DFT-HSE06 run on SnPdTi in No. 194 finished: calculated bandgap = 0.00 eV
SCAN run on Ta3Cr2 in I4/mmm, on the lattice of Ta3Mo2 finished: calculated bandgap = 0.00 eV
HSEsol run on Al₇P₅Sb₂ in No. 160 finished: calculated bandgap = 0.69 eV
evGW0@r2SCAN run on ordered ZnSe₀.₂₅S₀.₅Te₀.₂₅ in No. 8 finished: calculated bandgap = 2.17 eV